Simulation summary

## Pb5SeTe4 (space group C2/m, No. 12), +1% equibiaxial strain in (010)
DFT (LDA) results
V/N: 32.2 A^3/atom

## TlLiZn3O4 (space group Cm, No. 8), in the unit cell of TlLiCd3O4
r2SCAN+D4 results
remark: doubtful: a control may not isolate what it is meant to, or may not be quite as described
theoretical VBM–CBM gap: 2.25 eV